Computed values

crystal & system & functional & remark & result \\
\hline
H-Si(100) surface (2×1, 1 H on each dimer atom) & etch step (*Si)2(*SiH)Si(OCH3) + HF(g) → (*Si)2SiF(OCH3) + *SiH2 (HF breaking the Si-Si dimer bond), in-plane cell area of 1.18 nm² & HSE06-D3(BJ)//r2SCAN+rVV10 & r2SCAN+rVV10 missed its lab check on barriers & activation energy E_a with respect to the adsorbed reactant state 1.78 eV; barrier height relative to the separated reactants 1.34 eV; reverse barrier height 2.66 eV \\
amorphous SiO2 with 1.4 free OH per nm² & etch step (*O)SiF3 + HF(g) → *OH + SiF4(g) (HF breaking the last Si-O back bond; once the site has reacted with 2 HF), at the Si that starts bonded to F at 1.56, F at 1.57, F at 1.58 and O at 1.59 Å, whose 1.59 Å bond breaks, 1.45 nm² cell & rev-vdW-DF2//r2SCAN+rVV10 & r2SCAN+rVV10 missed its lab check on barriers; one patch of a glass that a learned potential made; one site of one small amorphous model; the surface is metastable, as it has a lower form & activation energy E_a with respect to the adsorbed reactant state 1.04 eV; barrier height relative to the separated reactants 0.60 eV; E(TS) − E(adsorbed products) 0.78 eV; overall energy barrier (largest increase from any state to a subsequent one, including desorption) 1.04 eV \\